Within r2SCAN+rVV10, a neutral As-on-Mn antisite defect in Ru2MnAs in #123 (32-site supercell) is found to have an electronic DOS in a window of about ±0.4 eV centered on the Fermi energy of 0.524 states/eV per atom, a spin polarization near the Fermi level of 61.07 %, a total magnetization of the cell of 27.37 μ_B and a maximum local spin moment of 3.741 μ_B.

CoLaAs2 in #12 was studied in LDA, where its electronic DOS in a window of about ±0.4 eV centered on the Fermi energy equals 0.626 states/eV per atom, its spin polarization near the Fermi level equals 3.90 % and its maximum local spin moment equals 0.737 μ_B.

Within PBEsol, a neutral vacant Al site in AlZnAg2Sc4 in #166 (32-site supercell) is found to have an electronic DOS in a window of about ±0.4 eV centered on the Fermi energy of 1.015 states/eV per atom.

A substitutional Ga impurity at the Pt site in L1₂-ordered AgPt3 (x_Ga = 3.7%) was studied in OFR2, where its electronic DOS in a window of about ±0.4 eV centered on the Fermi energy equals 0.809 states/eV per atom.